Simulation summary

[rSCAN] cubic calcium metal in Fm-3m, no. 225, pressurized to 8 GPa: near-Fermi-level density of states (DOS, window half-width ≈ 0.2 eV) = 0.853 states/eV per atom, Fermi velocity averaged over the Fermi surface = 2.954 10⁵ m/s